Simulation summary

We ran optB88-vdW on NbNiSi (F-43m) and found that its C44 is 71.01 GPa, its ν_VRH is 0.331, its longitudinal acoustic velocity (polycrystalline average) is 6.356 km s⁻¹, its polycrystalline shear wave velocity is 3.197 km s⁻¹ and its θD from elastic constants is 430.8 K.
When Ba2SrHf3O9 (P-3m1, #164) is calculated with SevenNet-l3i5 (machine-learned potential), the formation energy per atom is -3.38 eV per atom.
When NiCdGa4Bi4 (C222, #21) (4.5 GPa) is calculated with DFT (PBEsol), the length of lattice vector a is 6.359 Å, the b lattice parameter is 11.38 Å, the cell length c is 6.170 Å, the density ρ is 9.568 g/cm3 and the mean NN distance is 2.665 Å.
When NbTaP2 (P-6m2, #187) (-3% [1-100] uniaxial strain) is calculated with DFT (r2SCAN), the volume is 15.7 Å3/atom.
We ran Tersoff (force field) on alpha-beryllium oxide (biaxially strained by +1.6% in the (10-10) plane) (remark: without LO-TO splitting) and found that its maximum zone-center phonon frequency (no LO-TO splitting) is 1172 1/cm. When unstrained BeO (bromellite, P63mc) is measured, the highest zone-centre phonon is 1097 cm⁻¹ (Raman).
When Zr2CN (P4/mmm, #123) (+3% [001] uniaxial strain) is calculated with DFT (LDA), the volume is 12.3 Å3/atom.
When CdI2-type hafnium diselenide is calculated with DFT (LDA), the wavenumber of the lowest-lying optical phonon at the Brillouin zone centre (negative if imaginary) is 103.9 1/cm.
We ran DFT (PBEsol) on Ag6SiMoO8 (R3, #146) and found that its calculated smallest direct gap is 0.860 eV.
When 6H-zinc sulfide (-3% [0001] uniaxial strain) is calculated with DFT (PBE), the length of lattice vector a is 3.876 Å, the cell length c is 18.31 Å, the density ρ is 4.075 g/cm3, the mean NN distance is 2.330 Å, the shortest bond length from S to its first coordination sphere is 2.328 Å and the largest S–ligand distance in the first coordination shell is 2.353 Å. In the lab, unstrained ZnS (6H, P63mc) shows a = 3.82, c = 18.71 Å and a density of 4.099 g/cm³.
When Sc4MnRu6Ge6 (Im-3m) is calculated with DFT (PBE), the length of lattice vector a is 8.164 Å.
When hexagonal WC (P-6m2) (-3% biaxial strain in the (0001) plane) is calculated with DFT (r2SCAN), the electronic DOS in a window of about ±0.2 eV centered on the Fermi energy is 0.140 states/eV per atom.
When LiNbO3 (C2/m) (-1.5% biaxial strain in the (010) plane) is calculated with DFT (PBE), the largest O–ligand distance in the first coordination shell is 2.081 Å and the lattice strain perpendicular to the (010) planes is 0.574 %.
When W2SeTe3 (P-3m1, #164) (P-3m1 atomic arrangement with 20% mixed pairs) is calculated with DFT (LDA), the CBM effective mass is 0.52 mₑ.
We ran DFT (PBE) on CoAgAl (I4mm, #107) (+1.6% [001] uniaxial strain) and found that its average Fermi velocity is 4.354 10⁵ m/s, its strain energy is 0.726 meV/atom and its tension-positive uniaxial stress is 1.052 GPa.
When MnCoNi2 (Pmmm, #47) is calculated with PW91, the electronic DOS in a window of about ±0.4 eV centered on the Fermi energy is 1.188 states/eV per atom and the maximum site-projected spin moment is 2.871 μ_B.
We ran DFT (PBEsol) on Ge3Si (P-6m2, #187) (+3% strain along [0001], no Poisson relaxation) and found that its strain energy is 9.458 meV/atom and its tension-positive uniaxial stress is 4.413 GPa.